Calculated properties

Q: What does r2SCAN give for tetragonal Ag₂CuTaTe₄ (P4̄2m)?
A: The E_form is -0.30 eV/atom.

Q: What does GFN1-xTB (tight binding) give for monoclinic SnGeSi (C2/m)?
A: The volume per atom is 25.7 Å³ per atom.

Task: estimate the SG4 result for Li2SnSe3 (Imm2).
Answer: E_form -0.76 eV/atom

Q: What does PET-OMAD-S (machine-learned potential) give for A15 Cr₃Ge ((001)-plane biaxial strain: -2%)?
A: The lowest optical phonon frequency at Γ (imaginary shown as negative) is 157.9 cm⁻¹.